First-principles data

| Crystal | Case | Theory | Remark | Result |
|---|---|---|---|---|
| surface-fluorinated monoclinic HfO₂(001) bearing 7.6 bridging fluorine atoms per square nanometer | F atom (bonded to C; F-C 1.37 Å; one of 3 alike) of intact adsorbed hexafluoroacetylacetone (enol), adsorbed at a surface density of 0.95 × 10¹⁴ per cm² | HSE06 ΔSCF on r2SCAN+rVV10 geometries | its lab check passed, but had no case like this; one of several forms of this termination; the surface is metastable, as it has a lower form; at best metastable, as a reacted form is lower | BE(F 1s) relative to E_vac of the surface prior to adsorption (single-line experimental calibration) 693.02 eV |
| 3C-SiC(001)-2×1 with H on all other surface sites | reaction C3H8(g) → CH(CH3)2* + H* (dissociative adsorption) at the two atoms of one dimer (bare Si and bare Si), 1.52 nm² supercell | RPBE//r2SCAN+rVV10 | not checked against measurements | reactant adsorption energy (negative if bound) 0.24 eV; reaction energy with the separated reactants as the zero of energy, to the product -1.46 eV |